{"formula": "Ba4Te3S", "sg": "Pm-3m", "xc": "HSE06 hybrid DFT", "remark": "doubtful: it includes the strain energy of another functional's geometry", "formation energy referenced to the Fm-3m phases of BaTe and BaS [meV atom⁻¹]": 62.35}